{"compound": "Cr3Si-type Nb3Si", "system": "silicon-site cadmium, 1 of 8 replaced", "method": "GGA-PBEsol", "density of states N(E) averaged over approximately EF ± 0.4 eV [states/eV per atom]": 1.071}
{"compound": "tetragonal ordered Hf0.5Zr0.5O2(110) surface", "space_group": "No. 141", "system": "film thickness 5.3 Å", "method": "r²SCAN", "EA [eV]": 1.78}
{"compound": "triclinic Al3Ga2In2Sb7", "space_group": "No. 1", "system": "neutral gallium-on-indium antisite (site 1 of 2), pure-element reservoirs, 28-atom supercell", "method": "r²SCAN", "defect formation energy [eV]": 0.04}
{"compound": "monoclinic ordered Mg0.5Cd0.5Se", "space_group": "No. 8", "system": "cadmium-site silver (site 2 of 2), 1 of 8 replaced", "method": "GGA-PBEsol", "remark": "doubtful: it relaxed to a cell whose proportions differ from the given one's by over 8%", "total magnetic moment per cell [μB]": 0.591, "maximum local spin moment [μB]": 0.088}
{"compound": "trigonal ordered NbMoS1.5Se2.5", "space_group": "No. 156", "system": "selenium-site tellurium (site 2 of 5), 1 of 15 replaced", "method": "r2SCAN+rVV10", "density of states N(E) averaged over approximately EF ± 0.4 eV [states/eV per atom]": 0.418}
{"compound": "orthorhombic Sn3AuPd4Ba2", "space_group": "No. 21", "system": "tin-site gallium (5-fold site), 1 of 9 replaced", "method": "PET-OMat-S (machine-learned potential)", "substitution energy [eV]": 0.00}
{"compound": "rhombohedral ordered ZnS0.2Se0.6Te0.2(11-20) surface", "space_group": "No. 160", "system": "film thickness 8.0 Å", "method": "GGA-PBEsol", "calculated direct gap Eg,dir [eV]": 1.848}
{"compound": "tetragonal Al5PtCo4", "space_group": "No. 123", "system": "neutral aluminum vacancy defect (site 1 of 3), pure-element reservoirs, 40-atom supercell", "method": "r2SCAN+rVV10", "defect formation energy [eV]": 3.83}